Computed values

Cu4PbSnTe6 [Cm] by MS2 (remark: doubtful: it includes the strain energy of another functional's geometry) => ΔH_mix relative to Cu2SnTe3 (Imm2) and Cu2PbTe3 (Imm2) -1.385 meV atom⁻¹